First-principles data

TbSnGe (space group Cmcm) | r2SCAN | germanium 4s occupation number per atom: 1.4 | EF-referenced center of mass of the occupied Ge 4s partial DOS: -8.29 eV | germanium 4p occupation number per atom: 2.8 | EF-referenced center of mass of the occupied Ge 4p partial DOS: -2.56 eV